Q: What does SG4 give for PbZn4S2Se3 (R3m, no. 160) (at the lattice parameters of HgZn4S2Se3)?
A: The calculated lowest direct band-gap energy E_dir is 1.328 eV.

Q: What does DFT-PBEsol give for Na2Cd2SSe2 (C2/m, no. 12)?
A: The calculated lowest direct band-gap energy E_dir is 1.207 eV.